Calculated properties

r²SCAN gives K4Ge2Si3O12 (R-3c) a formation energy per atom of -2.3 eV/atom.
r²SCAN predicts that Au2C3S3 (C2/m) has a formation energy per atom of 0.1 eV/atom.
r²SCAN+rVV10 gives K3NbS4 (Pnma) a formation energy per atom of -1.5 eV/atom.
r²SCAN+rVV10 gives KHoTe2 (R-3m) a formation energy per atom of -1.6 eV/atom.